wurtzite AlN, pair made of Ge replacing Al and a N vacancy, charge -1, spin 1/2, about Cs symmetry, nucleus: Al with 4 N at 1.86 to 1.90 Å, 5.27 Å from the atom with the most spin, mean of 2 alike by r²SCAN on HSE06 geometries (remark: this charge is never the stable one; rough, as it's sensitive to the k-mesh; the isotropic part lacks core polarization) → isotropic component of the aluminum-27 hyperfine interaction 17.2 MHz, axial part b of the aluminum-27 hyperfine interaction (A∥ = A$_{iso}$ + 2b) 1.62 MHz